compound & symmetry & case & method & mean distance to the nearest neighbour [Å] & mean distance from the Zr site to its 6 nearest neighbours [Å] \\
\hline
Ba2ZrTaO6 & Fm-3m & on the lattice of Ba2TiTaO6 & r²SCAN & 2.167 & 2.068 \\